DFT results

According to DFT-r2SCAN, the 12 Zn atoms in amorphous 3:2:1 indium-gallium-zinc oxide (quenched structure 7, no defects) (remark: not checked against measurements; a learned potential made the glass) has a standard deviation of the initial-state Zn 1s core-level shift across atoms of 0.35 eV, a most negative Zn 1s core-level binding-energy shift from the average (initial-state approximation) of -0.58 eV and an initial-state EB,max − ⟨EB⟩ for the Zn 1s level of these atoms of 0.66 eV.